Simulation summary

Ir(111), with a quarter layer of O in fcc hollows (2×2), band of the bend of CH bonded to two C and Ru (the 6th highest in wavenumber of 6 such; 3 modes per cell) at the reacting site after the step Ru(EtCp)2 → C14H17Ru* + H* (Ru(EtCp)2 dissociates at a C-H bond of an ethyl's CH3), 1.0 nm² cell by DFT (PBEsol) (remark: not checked against measurements; the product may have lower forms) → IR intensity per cell with the field normal to the surface 1.3 km/mol